Calculations on CaBa₃As₂O (#123) with DFT-PBE yield a mass density of 4.006 g/cc, a mean nearest-neighbour (NN) spacing of 2.754 Å, an a-axis lattice constant of 4.632 Å, a unit cell dimension c of 11.94 Å and a mean distance between the As site and its first-shell neighbors of 2.765 Å. Calculations on Nd2CuO4 (I4/mmm) with DFT (LDA) yield a mass density of 8.014 g/cc, a mean nearest-neighbour (NN) spacing of 2.128 Å, an a-axis lattice constant of 3.855 Å, a unit cell dimension c of 11.60 Å and an average of the 4 shortest interatomic distances from the Nd site of 2.279 Å. In the lab, it shows a density of 7.3 g/cm³ (tetragonal) and a = 3.9, c = 12.2 Å (T' (214-T'), approximate, rounded value).